Simulation summary

Q: What does transition-state theory on ωB97M-V//r²SCAN+rVV10 give for the reaction HfI4 → HfI3* + I* on amorphous Si₃N₄ surface with 4.3 NH₂ nm⁻² and 4.3 NH nm⁻² (1.16 nm² periodic slab, gas held at 10 Pa) (remark: r2SCAN+rVV10 missed its lab check on sticking probabilities; includes a surface proton's move; its edge-sharing tetrahedra may be unusually reactive; one patch of a glass that a learned potential made; the saddle may be that of another motion; the slab has a lower form; with estimated vibrations)?
A: The log10 of the rate constant of the reaction from the adsorbed state in s⁻¹ (250 °C) is -6.0.

Q: What does transition-state theory on rev-vdW-DF2//r²SCAN+rVV10 give for the reaction O-[C4H12NSi]* + Hf(NMe2)4 → O-Hf(NMe2)3* + [C4H12NSi]NMe2 (Hf(NMe2)4 = tetrakis(dimethylamido)hafnium) at a full inhibitor layer of bis(dimethylamino)dimethylsilane (bound by SiMe2(NMe2)2 + H* → SiC4H12N* + C2H7N; 2.1 per nm²), less one molecule per cell, on amorphous SiO2 with 4.1 OH per nm² (1.45 nm² cell, gas at 10 Pa) (remark: not checked against measurements; one patch of a glass that a learned potential made; the reference layer relaxed to a lower form; the slab has a lower form; with estimated vibrations)?
A: The log10 of the rate constant of the reaction from the adsorbed state in s⁻¹ (250 °C) is -6.0.

Task: estimate the transition-state theory on ωB97M-V//r²SCAN+rVV10 result for the reaction O-H* + Hf(OtBu)4 → O-Hf(OtBu)3* + tBuOH (Hf(OtBu)4 = tetrakis(tert-butoxo)hafnium) at a full inhibitor layer of ethanol (bound by EtOH + OH* → C2H5O* + H2O; 5.9 per nm²) on amorphous HfO₂ with 6.7 OH per 100 Å² of surface (1.19 nm² periodic slab, gas held at 10 Pa) (remark: not checked against measurements; a lower path may exist; crowded by its periodic images; from a constrained structure, not a true saddle; one patch of a glass that a learned potential made; with estimated vibrations).
Answer: log10 of the rate constant of the reaction from the adsorbed state in s⁻¹ (250 °C) -41.0

Task: estimate the transition-state theory on optB88-vdW//r²SCAN+rVV10 result for the reaction [I]* + Hf(NMe2)4 → NMe2* + [I]Hf(NMe2)3* (Hf(NMe2)4 = tetrakis(dimethylamido)hafnium) at a full inhibitor layer of iodoethane (bound by EtI → C2H4* + I* + ½ H2; 2.5 per nm²), less one molecule per cell, on bare ruthenium(0001) (1.57 nm² periodic slab, gas held at 10 Pa) (remark: not checked against measurements; with estimated vibrations).
Answer: log10 of the rate constant of the reaction from the adsorbed state in s⁻¹ (250 °C) 6.2

Task: estimate the transition-state theory on ωB97M-V//r²SCAN+rVV10 result for the reaction O-H* + Ru(tmm)(CO)3 → O-Ru(CO)3(tmm·H)* (Ru(tmm)(CO)3 = tricarbonyl(trimethylenemethane)ruthenium) at a full inhibitor layer of butylphosphonic acid (bound by BuPO3H2 + OH* → PC4H10O3* + H2O; 5.4 per nm²), less one molecule per cell, on amorphous Al2O3 with 7.2 OH per nm² (1.11 nm² cell, gas at 10 Pa) (remark: not checked against measurements; from a constrained structure, not a true saddle; one patch of a glass that a learned potential made; the reference layer relaxed to a lower form; the slab has a lower form; with estimated vibrations).
Answer: log10 of the rate constant of the reaction from the adsorbed state in s⁻¹ (250 °C) -57.8

Q: What does transition-state theory on optB88-vdW//r²SCAN+rVV10 give for the reaction [C2H3O2]* + Mo(NtBu)2(NMe2)2 → NMe2* + [C2H3O2]Mo(NtBu)2(NMe2)* (Mo(NtBu)2(NMe2)2 = bis(tert-butylimido)bis(dimethylamido)molybdenum) at a full inhibitor layer of acetic acid (bound by AcOH → C2H3O2* + ½ H2; 7.4 per nm²) on bare tungsten(110) (1.48 nm² periodic slab, gas held at 10 Pa) (remark: not checked against measurements; from a constrained structure, not a true saddle; with estimated vibrations)?
A: The log10 of the rate constant of the reaction from the adsorbed state in s⁻¹ (250 °C) is -58.3.